| Crystal | Symmetry | Theory | Calculated band gap [eV] |
|---|---|---|---|
| HfAlSe | P4/nmm | HSE06 | 0.00 |